Computed values

Calculations on Co2RhS4 (Imma) with r²SCAN yield a ΔE to next VB (same spin) of 0.01 eV.

Calculations on Cr2Rb2GeSe6 (C2/m, #12) with r²SCAN+rVV10 yield a ΔE to next VB (same spin) of 0.00 eV.

Calculations on RaCoCm2S5 (I4/mcm, #140) with r²SCAN yield a ΔE to next VB (same spin) of 0.15 eV.

With r²SCAN, we obtain for NpRb2O2F4 (C2/m, #12) a ΔE to next VB (same spin) of 1.49 eV and a separation of the valence-band edges of the two spin channels of 1.02 eV.

Calculations on AuCs2Br4 (P4/mmm, #123) with r²SCAN+rVV10 yield a ΔE to next VB (same spin) of 1.40 eV.

With r²SCAN+U, we obtain for FeZnGeO4 (P4122, #91) a ΔE to next VB (same spin) of 0.08 eV.

Calculations on Li2CdFeCl6 (P1) with r²SCAN+U yield a ΔE to next VB (same spin) of 0.57 eV.

With r²SCAN+U, we obtain for Li8Fe4O11 (P1) a ΔE to next VB (same spin) of 0.04 eV.

Calculations on Tl2TcI4Br2 (C2/m) with r²SCAN+rVV10 yield a ΔE to next VB (same spin) of 0.06 eV.

With r²SCAN+U, we obtain for Mn2Ca4O7 (Cmce, #64) a ΔE to next VB (same spin) of 0.52 eV.

Calculations on Ag2RbF5 (C2/c, #15) with r²SCAN yield a ΔE to next VB (same spin) of 0.17 eV.

With r²SCAN, we obtain for VNbLi2S4 (P-6m2, #187) a ΔE to next VB (same spin) of 0.20 eV.

Calculations on IrBaO5 (P-1, #2) with r²SCAN yield a ΔE to next VB (same spin) of 0.00 eV.

With r²SCAN+U, we obtain for Rb3CoNO3Cl4 (Pnma, #62) a ΔE to next VB (same spin) of 0.00 eV.

Calculations on KMn4(PO4)3 (Pnma) with r²SCAN+U yield a ΔE to next VB (same spin) of 0.02 eV.

With r²SCAN, we obtain for Cu5O10P2 (P-1, #2) a ΔE to next VB (same spin) of 0.02 eV.

With r²SCAN+U, we obtain for CrVO3 (P1) a ΔE to next VB (same spin) of 0.05 eV.

Calculations on C4H14CuK2N6O8 (P21/c, #14) with r²SCAN+rVV10 yield a ΔE to next VB (same spin) of 0.00 eV and a separation of the valence-band edges of the two spin channels of 0.82 eV.

Calculations on CrMn2Tl3F9 (C2/m, #12) with r²SCAN+U yield a ΔE to next VB (same spin) of 1.00 eV.

Calculations on PuAgKCl5 (C2/c, #15) with r²SCAN+rVV10 yield a ΔE to next VB (same spin) of 0.00 eV and a separation of the valence-band edges of the two spin channels of 1.48 eV.

Calculations on Tl2RbBr4 (P2/m, #10) with r²SCAN+rVV10 yield a ΔE to next VB (same spin) of 0.66 eV.

With r²SCAN+U+rVV10, we obtain for FeKCl4 (Pnna, #52) a ΔE to next VB (same spin) of 0.00 eV.

Calculations on WRb3H7 (Fmm2, #42) with r²SCAN yield a ΔE to next VB (same spin) of 0.00 eV.

With r²SCAN+rVV10, we obtain for Cs3Er3US8 (R-3m) a ΔE to next VB (same spin) of 0.06 eV.